Calculated properties

orthorhombic Ti3N2O3 in Cmc21, +1.6% equibiaxial strain in (001) by SCAN => calculated bandgap 2.08 eV
trigonal ordered Cd0.5Zn0.5Te in P3m1, -1.5% equibiaxial strain in (0001) by LDA => V/N 29.8 Å3/atom
Zn4S3Se in P3m1 by GGA-PBEsol => hole effective mass (harmonic mean over directions) 0.367 m_e
GeSi5C5Sn in P3m1 by GGA-PBEsol => V/N 12.5 Å3/atom